GLLB-SC run on B₃GaN₂P₂ (space group Pmm2) finished: me* = 0.52 m_0
DFT (PBEsol) run on BiBr₉Cs₃Sb (space group P3m1), sheared by +3.38% between the [112̄0] and [11̄00] axes finished: me* = 0.36 m_0
DFT (r2SCAN) run on BeCd₄Te₈Zn₃ (space group Pm), biaxial ε∥ = +2%, (100) plane finished: me* = 0.13 m_0
DFT (r2SCAN) run on PbGeSiO6 (space group P2) finished: me* = 0.67 m_0
PBE+D3(BJ) run on Cd3Ga2SnO8 (space group Cm), -1.2% biaxial strain in the (001) plane finished: me* = 0.17 m_0
GLLB-SC run on SnBr4 (space group P21/c), at 4 GPa finished: me* = 0.54 m_0
DFT (r2SCAN) run on Cd₂HfO₆Sn (space group C2/m) finished: me* = 0.28 m_0
DFT (LDA) run on AlO₄Ta (space group P2₁) finished: me* = 2.22 m_0